- trigonal ordered BeCd0.5Zn0.5Se2 in P3m1: AM05 hole mass (harmonic mean over directions) 0.410 m_e
- trigonal ordered Fr3TeSe0.5S0.5 in P3: DFT-r2SCAN hole mass (harmonic mean over directions) 1.300 m_e, highest zone-centre vibration of the computed cell 365.0 cm⁻¹, energy of mixing from Fr3TeSe and Fr3TeS in the P-6 structure 3.405 meV/atom
- monoclinic NaLiSnO3 in C2: MS0 (remark: doubtful) hole mass (harmonic mean over directions) 2.817 m_e
- monoclinic Hf2SnS6 in C2/m: rVV10 hole mass (harmonic mean over directions) 0.615 m_e, shear modulus (Hill average) 21.32 GPa, Young's modulus (Hill average) 53.67 GPa, Poisson's ratio (Hill average) 0.259
- tetragonal AgY2AsTe2 in I-4m2: DFT-PBEsol hole mass (harmonic mean over directions) 0.599 m_e, shear modulus (Hill average) 4.16 GPa, Young's modulus (Hill average) 12.11 GPa, elastic constant C11 57.67 GPa, elastic constant C12 39.78 GPa
- tetragonal CaMgW2O8 in I-4: TASK (remark: doubtful) hole mass (harmonic mean over directions) 2.085 m_e
- CsNaCdS2 in I-4m2: DFT (LDA) hole mass (harmonic mean over directions) 0.591 m_e
- monoclinic Na2CdGeSeS3 in Cm: DFT-r2SCAN hole mass (harmonic mean over directions) 0.993 m_e, shear modulus (Hill average) 11.48 GPa, Young's modulus (Hill average) 30.70 GPa, highest zone-centre vibration of the computed cell 384.6 cm⁻¹, energy of mixing from Na2CdGeSe4 and Na2CdGeS4 in the I-42m structure 2.982 meV/atom, Poisson's ratio (Hill average) 0.337
- monoclinic HfSiGe2O8 in P2/m: DFT-PBEsol hole mass (harmonic mean over directions) 1.680 m_e, shear modulus (Hill average) 134.4 GPa, Young's modulus (Hill average) 340.1 GPa, Poisson's ratio (Hill average) 0.265, longitudinal speed of sound in a polycrystal 7.860 km/s
- monoclinic BaBi2S3O3 in Cm: r²SCAN+D3(BJ) (remark: doubtful) hole mass (harmonic mean over directions) 2.024 m_e
- trigonal YScAlN3 in P3m1: rev-vdW-DF2 hole mass (harmonic mean over directions) 0.433 m_e
- monoclinic strontium metavanadate in C2/m: DFT-PBEsol (remark: doubtful) hole mass (harmonic mean over directions) 7.161 m_e
- rhombohedral ZnHfO3 in R3c: DFT-r2SCAN hole mass (harmonic mean over directions) 2.720 m_e, shear modulus (Hill average) 83.21 GPa, Young's modulus (Hill average) 216.9 GPa, elastic constant C11 315.5 GPa, elastic constant C12 146.7 GPa
- tetragonal Ga2CS in P-4m2: DFT (LDA) hole mass (harmonic mean over directions) 0.310 m_e
- rhombohedral SrCaNI in R-3m: DFT-r2SCAN (remark: doubtful) hole mass (harmonic mean over directions) 3.401 m_e
- tetragonal In2GaAl3P6 in P-4m2: DFT-r2SCAN hole mass (harmonic mean over directions) 0.295 m_e